{"compound": "Ta-Ir compound TaIr3", "space_group": "R-3m", "method": "r2SCAN", "compression modulus [GPa]": 350}
{"compound": "Sr2FeO3Cl", "space_group": "P4/nmm", "method": "optB88-vdW", "net magnetic moment μ [Bohr magnetons per atom]": 0.6}
{"compound": "Mg2ZrVN4 (magnesium zirconium vanadium nitride)", "space_group": "P2/m", "method": "r2SCAN", "density of electronic states g(E) within roughly 0.2 eV on either side of the Fermi level [states/eV per atom]": 0.392}
{"compound": "Pb4GeTe5", "space_group": "R-3m", "method": "HSE06", "calculated bandgap [eV]": 1.0}